Crystal, Symmetry, Method, Result
B₂Ru₅Sc₂Zr, "P4/mbm, no. 127", DFT (r2SCAN), mean Bader basin volume (Sc) 10.1 Å³; mean Bader basin volume (Zr) 12.5 Å³; mean Bader basin volume (Ru) 18.1 Å³; mean Bader basin volume (B) 8.0 Å³
FeRb₂Se₂, "Ibam, no. 72", r²SCAN+rVV10, mean Bader basin volume (Rb) 29.6 Å³; mean Bader basin volume (Fe) 13.7 Å³; mean Bader basin volume (Se) 41.2 Å³
I₂SSb₂Se, "Pm, no. 6", r²SCAN+rVV10, mean Bader basin volume (Sb) 25.2 Å³; mean Bader basin volume (Se) 29.1 Å³; mean Bader basin volume (S) 26.5 Å³; mean Bader basin volume (I) 44.7 Å³
NiScSi, "Pnma, no. 62", DFT (r2SCAN), mean Bader basin volume (Sc) 10.5 Å³; mean Bader basin volume (Ni) 15.7 Å³; mean Bader basin volume (Si) 17.9 Å³